First-principles data

Formula	Space group	System	Functional	Remark	Result
VNbO4	Pmma	-3% uniaxial strain along [010]	MACE-MPA-0 (machine-learned potential)	-	strain energy 7.095 meV/atom; tension-positive uniaxial stress -3.899 GPa
AsSb$_3$	Cm	+1% biaxial strain parallel to (100), zero out-of-plane strain	PBE	doubtful	DOS within ~0.2 eV of E$_F$ 0.065 states/eV per atom
Ba$_4$CdSn$_2$Zn	R$\bar{3}$m	-	PBE	-	V/N 37.7 Å³ per atom
N$_3$Nb$_2$Ta	Cm	uniaxial [010] strain of +0.75%	PBEsol	-	d$_{max}$ from Ta to its first coordination shell 2.220 Å; mean strain normal to the load axis -0.176 %
O$_8$Si$_3$Sn	Immm	+3% biaxial strain parallel to (010), zero out-of-plane strain	PBEsol	-	frequency of the lowest Γ-point optical mode (negative values denote imaginary frequencies) -230.4 cm⁻¹; average ε$_∞$ 3.924; n$_{avg}$ (long-wavelength limit, mean over directions) 1.981
CdTe$_4$Zn$_3$	Cm	(001) biaxial strain, ε = -1.5%	HSE06@PBE	-	calculated band gap 1.90 eV
vanadium(IV) oxide(R)	-	uniaxial [100] strain of +1%	LDA	-	DOS within ~0.2 eV of E$_F$ 0.676 states/eV per atom; electron spin polarization in an energy window around E$_F$ 43.34 %; maximum site-projected spin moment 0.835 μB
BaGa$_2$Li$_2$	I4/mmm	-	PET-OMAD-S (machine-learned potential)	-	Voigt–Reuss–Hill shear modulus 14.41 GPa; Hill Young's modulus E$_H$ 36.63 GPa; elastic stiffness constant C$_{11}$ 61.33 GPa; elastic stiffness constant C$_{12}$ 4.05 GPa; elastic stiffness constant C$_{13}$ 14.93 GPa; elastic stiffness constant C$_{33}$ 48.96 GPa
C$_5$GePb$_6$	P31m	-	MACE-MPA-0 (machine-learned potential)	-	bulk modulus B$_0$ 69 GPa
Cd$_5$S$_2$Se$_2$Te	I$\bar{4}$m2	uniaxial [001] strain of -4.5%	PBEsol	-	mean strain normal to the load axis 1.866 %
GeSc2Se2Te2	R3m	at 3 GPa	LDA	-	V/N 24.2 Å³ per atom
Hg$_6$S$_2$SeTe$_3$	Cm	-	SevenNet-0 (machine-learned potential)	-	Voigt–Reuss–Hill shear modulus 7.54 GPa; Hill Young's modulus E$_H$ 21.14 GPa